Task: estimate the r²SCAN+rVV10 result for SnLu₂C (space group P6₃/mmc).
Answer: enthalpy of formation -0.75 eV per atom

Task: estimate the DFT (r2SCAN) result for AlGaS₂ (space group C2/m).
Answer: density 2.76 g/cc, energy above the convex hull of competing phases 168 meV atom⁻¹ and energy of cohesion 3.89 eV per atom

Q: What does DFT (r2SCAN) give for YLa (space group P4/mmm)?
A: The highest magnetic moment on any atom is 0.49 Bohr magnetons, the net magnetization is 0.00 T, the abs(P(EF)) is 0.0 % and the energy advantage of parallel spin alignment over the best alternative arrangement is -6 meV per magnetic atom.

Q: What does DFT (LDA) give for SnZr₇ (space group I4/mmm)?
A: The calculated bandgap energy is 0.00 eV.

Task: estimate the DFT-PBEsol result for zircon-type ThGeO₄.
Answer: PBEsol-BTE average phonon linewidth normalized by frequency at 600 K 3.2 %, lattice thermal conductivity along the least conductive direction at 600 K (BTE, PBEsol) 4.92 W m-1 K-1, PBEsol-BTE phonon thermal conductivity anisotropy factor (maximum/minimum) at T = 600 K 1.11, phonon thermal conductivity κph in the best heat-conducting direction at 600 K (Boltzmann transport, PBEsol functional) 5.44 W m-1 K-1, thermal-conductivity-weighted median phonon mean free path Λ50 at 600 K (Boltzmann transport, PBEsol) 23.7 nm and average κL at 600 K without isotope scattering (PBEsol, phonon BTE) 5.10 W m-1 K-1

Task: estimate the DFT (r2SCAN) result for CdAu₂Rb₂ (space group Immm).
Answer: magnetization M 0.00 μ_B/atom

Task: estimate the DFT (r2SCAN) result for As₄Te₃S₃ (space group P2₁).
Answer: density 4.44 g/cc, energy above the convex hull of competing phases 16 meV atom⁻¹ and energy of cohesion 2.80 eV per atom

Q: What does PBEsol, quasi-harmonic to first order give for Tc₂TiPa (space group Fm-3m)?
A: The average linear thermal expansion coefficient at 300 K (PBEsol) is 7.3 ×10⁻⁶ K⁻¹, the PBEsol mean coefficient of linear thermal expansion (CLTE) between 300 and 1000 K is 7.5 ×10⁻⁶ K⁻¹ and the PBEsol Grüneisen parameter γ at 300 K is 1.70.